Formula, Symmetry, Case, Theory, Remark, Result
potassium metatitanate, Cmcm, "hafnium-on-titanium substitution, 1 out of 6", HSE06, -, calculated widest gap in the density of states around E_F 5.324 eV; calculated energy gap between occupied and unoccupied states 5.324 eV
Ba₃Cu₂O₉Ru, P-3m1, "neutral antisite ruthenium on the copper sublattice, 30 atoms per supercell, pure elements as reference", r2SCAN, -, E_form -3.23 eV
AgHfInS₄, Imma, "cadmium-on-indium substitution, 1 out of 4", r2SCAN+SOC, -, energy of substitution 1.12 eV
F₆Li₂Nb (10-10) surface, P-31m, film 12.8 angstroms in thickness, r2SCAN, -, work function Φ 2.81 eV
Ag₂FrKTe₂, P-3m1, "bismuth-on-tellurium substitution, 1 out of 8", r2SCAN, "doubtful: the moment doesn't fit the electron count, so bands are partly filled on this k-mesh", cell spin magnetic moment 0.556 μB; largest local spin magnetic moment μ_spin 0.122 μB
BiIn₃Mg₁₂, P4/mmm, "copper-on-magnesium substitution (site 1 of 5), 1 out of 24", LDA, doubtful, electronic DOS in a window of about ±0.4 eV centered on the Fermi energy 0.360 states/eV per atom
AlFe₂ (110) surface, I4₁/amd, film 7.6 angstroms in thickness, r2SCAN, -, work function Φ 4.00 eV
Ga₂Pt₄Sr, P4₂/mnm, -, PBEsol, -, minimum optical phonon frequency ω_min at the Γ point (imaginary modes negative) 75.25 cm⁻¹